When Ti₆O [P3̄1m] (uniaxial strain ∥ [0001]: -1%) is calculated with DFT-r2SCAN, the avg. transverse strain ε_T is 0.227 %.